{"formula": "rutile GeO2", "case": "Ge-site vanadium, charge +1, atom: O with 1 V at 1.85 Å and 2 Ge at 1.92 to 1.95 Å, 1.9 Å from the defect", "xc": "r2SCAN ΔSCF", "remark": "such values missed their lab check; less sure, as charge may have moved towards the hole", "O 1s BE shift vs. pristine crystal [eV]": 0.15, "final-state contribution to the O 1s core-level shift relative to the perfect crystal [eV]": -0.66}
{"formula": "baddeleyite (ZrO2)", "case": "Zr-site Os, charge -3, spin 1/2, about C1 symmetry, nucleus: Zr with 7 O at 2.06 to 2.22 Å, 3.55 Å from the atom with the most spin", "xc": "r2SCAN on HSE06 geometries", "remark": "this charge is never the stable one", "atomic spin population (Voronoi partitioning) [electrons]": 0.004}
{"formula": "Hf0.5Zr0.5O2, polar orthorhombic phase (Pca21)", "case": "(101)-oriented film at 0% epitaxial strain, biaxial, one Hf16Zr16O64 special quasirandom structure, uniform switching in which polar layers become spacers and vice versa", "xc": "LDA", "remark": "not checked against measurements", "spontaneous polarization P_s (half the switched charge along c) [μC/cm2]": 56.6}
{"formula": "amorphous Ga2O3", "case": "Ga atom (bonded to 4 O; 3.00 Å from the defect) at interstitial H (charge +1; as a hydroxyl; nearest metals Ga at 2.3 Å, Ga at 2.4 Å, Ga at 2.7 Å, Ga at 2.7 Å and Ga at 3.0 Å)", "xc": "r²SCAN", "remark": "such values missed their lab check; a learned potential made the glass", "quadrupole interaction constant C_Q of the ⁷¹Ga nucleus [MHz]": 14.5, "electric-field-gradient (EFG) asymmetry η": 0.21}
{"formula": "ZrSiO4", "sg": "I41/amd", "case": "La on Zr's site next to a vacancy of O, charge +2, spin 1/2, about C1 symmetry, nucleus: Zr with 8 O at 2.05 to 2.31 Å, 2.12 Å from the atom with the most spin", "xc": "DD-PBE0 on HSE06 geometries", "remark": "the defect's images may have set the spin's place; the isotropic part lacks core polarization", "Zr-91 spin-dipolar hyperfine constant A_dip (A∥ = A_iso + 2A_dip) [MHz]": 0.47}
{"formula": "Cl in fcc Rh: grain-boundary diffusion, Σ9 (221)[1-10] symmetric tilt", "xc": "GGA-PBEsol", "remark": "the same calculation in r2SCAN missed its lab check", "Arrhenius activation energy for diffusion along [1-10], including any point-defect formation term [eV]": 1.13, "Arrhenius activation energy for diffusion along [11-4], including any point-defect formation term [eV]": 2.17, "activation energy in the easiest direction minus the bulk value [eV]": -2.05, "lowest grain-boundary diffusion activation energy relative to bulk, including the segregation energy [eV]": -3.25}
{"formula": "elementary step WOCl4* → WCl4* + O* on the Si termination of tetragonal WSi2(112) at 7.2 nm⁻² H precoverage", "case": "supercell area of 1.24 nm²", "xc": "harmonic transition-state theory on RPBE//rev-vdW-DF2", "remark": "the layer rearranges into a higher form than its reference, and a lower one may exist; any barrier to entering the layer is left out; DFT didn't follow the whole path; may be too fast, as any rise to the separated fragments isn't counted", "log10 of the unblocked reaction probability per gas-surface encounter at 300 °C (no blocking by the layer)": -16.9}
{"formula": "the reaction Ir(hfac)(CO)2* → Ir(CO)2* + hfac* on Ir(111) precovered with 4.3 C2H5 per nm²", "case": "1.61 nm² cell, hfac: hexafluoroacetylacetonate", "xc": "rev-vdW-DF2", "remark": "this method missed its lab check on clean surfaces' barriers; the barrier may be too high, as the path starts above the reactants' lowest state; the clean surface's value is doubtful", "difference in gas-referenced transition-state energy between the covered and clean surfaces (covered − clean) [eV]": 2.29}
{"formula": "hydroxylated wurtzite ZnO(0001), with 5.6 bridging OH per nm²", "case": "surface O atom (bonded to H and Zn, and to Si of the adsorbate; donating an H bond to O; 0.6 Å above the adsorbate-free surface's top heavy atom) beside intact adsorbed trisilylamine, coverage 0.92 per nm²", "xc": "PBEsol ΔSCF on r2SCAN+rVV10 geometries", "remark": "its lab check passed, but had no case like this; the slab has an unscreened polarization field; the slab's own field lowers the top's lines by roughly 0.2 eV against the substrate's; at best metastable, as a reacted form is lower; a bond of the surface opens", "O 1s binding energy (referenced to the vacuum level of the adsorbate-free surface, calibrated to one measured line) [eV]": 534.64, "XPS chemical shift of O 1s from the substrate component [eV]": 1.12}
{"formula": "reaction Si2H6* + F* → SiH3SiH2* + HF* on Ru/Si-terminated CsCl-type RuSi(110) precovered with 12.3 F per nm²", "case": "supercell area of 0.97 nm²", "xc": "rev-vdW-DF2", "remark": "not checked against measurements; the surface itself rearranges; the layer rearranges into a lower form than its reference; an adsorbed state may be short-lived; it may split as it lands; a pose with a barely broken bond is lower; an adsorbate has partly split; the layer has a lower arrangement that the search missed; may include a further rebuilding of the surface", "reaction energy with each species adsorbed separately [eV]": -0.09}
{"formula": "amorphous 1:3:2 indium-gallium-zinc oxide", "case": "H atom (neighbours Ga at 1.69 Å (which has 3 O), Ga at 1.73 Å (3 O); nearest O at 2.63 and 2.64 Å) at an O vacancy holding one H (charge 0; as H on metal; the missing O was bonded to 1 In and 2 Ga; nearest metals Ga at 1.8 Å, Ga at 2.0 Å, In at 2.4 Å, Zn at 3.3 Å and In at 3.6 Å)", "xc": "LAK on r2SCAN geometries", "remark": "not checked against measurements; a learned potential made the glass; this form is never the stable one in HSE06", "¹H Fermi contact hyperfine coupling [MHz]": 19.2, "principal ¹H hyperfine coupling constant of least magnitude [MHz]": 15.4, "¹H hyperfine interaction along the principal axis of second-strongest coupling [MHz]": 16.3, "largest-magnitude eigenvalue of the ¹H hyperfine matrix [MHz]": 25.9}
{"formula": "the transition state of the gas-phase protolysis TaI5 + CH3CH2OH → Ta(CH3CH2O)I4 + HI", "case": "singlet path", "xc": "ωB97X-D3(BJ)", "imaginary-mode wavenumber (magnitude) [cm⁻¹]": 896, "Σq_Hirshfeld (atoms of reactant 1) [e]": -0.04}
{"formula": "4H-SiC", "case": "Ru interstitial, 4H polytype, charge -1, spin 1/2, about C1 symmetry, nucleus: Si with 3 C at 1.85 to 1.96 Å and 1 Ru at 2.16 Å, 2.16 Å from the atom with the most spin", "xc": "DD-PBE0 on HSE06 geometries", "remark": "the isotropic part lacks core polarization", "²⁹Si isotropic hyperfine coupling constant [MHz]": -34.3, "anisotropic ²⁹Si hyperfine constant b (A∥ = a + 2b) [MHz]": -4.93}
{"formula": "gas-phase dissociative ionization e⁻ + BPhCl2 → BCl2 + Ph⁺ + 2 e⁻", "xc": "ωB97M-V//ωB97X-D3(BJ)", "remark": "not checked against measurements", "reaction threshold energy from thermochemistry at 0 K [eV]": 13.27}
{"formula": "amorphous Si3N4 with 4.3 NH2 and 4.3 NH per nm²", "case": "etch step (*N)2(*NH)Si(NH2) + HF(g) → (*N)(*NH)SiF(NH2) + *NH (HF breaking the Si-N back bond (to *N)), at the Si that starts bonded to N at 1.71, N at 1.71, N at 1.81 and N at 1.85 Å, whose 1.85 Å bond breaks, 1.16 nm² cell", "xc": "RPBE//r2SCAN+rVV10", "remark": "not checked against measurements; one patch of a glass that a learned potential made; one site of one small amorphous model; the surface is metastable, as it has a lower form", "ΔE_ads prior to reaction (< 0 when bound) [eV]": -0.55}
{"formula": "bare zinc-blende ZnS(110)", "case": "etch step *Zn + *SH + HBr(g) → *Zn-Br + H2S(g) (HBr turning SH into H2S; once the site has reacted with 1 HBr), 1.22 nm² cell", "xc": "r2SCAN+rVV10", "remark": "the saddle may be that of another motion", "r(Zn-Br) at the TS, bond formed [Å]": 4.04, "r(S-H) at the TS, bond formed [Å]": 1.35, "interatomic Br-H distance in the activated complex (bond cleaved by the reaction) [Å]": 2.68, "S–Zn separation at the saddle point (shortest of 3 bonds broken in the reaction) [Å]": 2.35, "S–Zn separation at the saddle point (longest of 3 bonds broken in the reaction) [Å]": 4.07, "lower-bound estimate of the imaginary harmonic frequency at the transition state [cm⁻¹]": 30}